- AgAu2TeSe3Cl (#8): DFT (PBEsol) formation enthalpy -0.01 eV atom⁻¹